Computed values

- Ni12Sn3Te in P4/mmm: r2SCAN meta-GGA unscreened free-electron (Drude) plasma energy 2.42 eV, lowest of the three principal unscreened plasma energies 1.51 eV, lowest plasmon energy 16.64 eV, plasmonic quality factor −ε1/ε2 at 633 nm 0.63, solar absorptance at zero transmittance 37 %, visible light transmission (VLT) through a 10 nm film 29 %